r²SCAN+rVV10 run on bond-switch-generated a-SiO2 of normal density, one H2O molecule, site of lowest insertion energy in one supercell, nearest atom of the unperturbed glass 2.67 Å from its center, tightest contact H–O 1.87 Å, thermal motion neglected (remark: the glass is a bond-switching model) finished: harmonic vibrational frequency of the guest's highest mode with the glass atoms frozen = 3790 cm-1, harmonic vibrational frequency of the guest's 2nd highest mode with the glass atoms frozen = 3680 cm-1, guest harm. vib. freq. (3rd highest, glass fixed) = 1610 cm-1, ω_harm of the guest (4th highest mode, fixed host) = 520 cm-1, ω_harm of the guest (5th highest mode, fixed host) = 450 cm-1, ω_harm of the guest (6th highest mode, fixed host) = 370 cm-1
r²SCAN+rVV10 run on a-C:H with a hydrogen content of 36 at.% (simulation cell C96H54), one H2O molecule, at one cell's bottleneck, in a ring of 28 C atoms, centred 1.41 Å from the nearest atom of the undisturbed glass, closest contact H to C 1.91 Å, at the transition state (remark: the glass is a bond-switching model; for the intact gas, which may also react with the glass) finished: ω_harm of the guest (7th highest mode, fixed host) = 250 cm-1, ω_harm of the guest (8th highest mode, fixed host) = 230 cm-1
r²SCAN+rVV10 run on amorphous Al3O3N, one H2O molecule, at one cell's lowest site, centred 2.11 Å from the nearest atom of the undisturbed glass, closest contact H to O 1.58 Å, at rest (remark: a learned potential made the glass; for the intact gas, which may also react with the glass) finished: harmonic vibrational frequency of the guest's highest mode with the glass atoms frozen = 3500 cm-1, harmonic vibrational frequency of the guest's 2nd highest mode with the glass atoms frozen = 2870 cm-1, guest harm. vib. freq. (3rd highest, glass fixed) = 1650 cm-1, ω_harm of the guest (4th highest mode, fixed host) = 950 cm-1, ω_harm of the guest (5th highest mode, fixed host) = 770 cm-1, ω_harm of the guest (6th highest mode, fixed host) = 650 cm-1
r²SCAN+rVV10 run on amorphous SiOCN (hydrogen content 11 at.%, cell composition Si40O40N18C10H14), one He atom, site of lowest insertion energy in one supercell, nearest atom of the unperturbed glass 2.88 Å from its center, tightest contact He–H 2.87 Å, thermal motion neglected (remark: the glass is a bond-switching model) finished: harmonic vibrational frequency of the guest's highest mode with the glass atoms frozen = 70 cm-1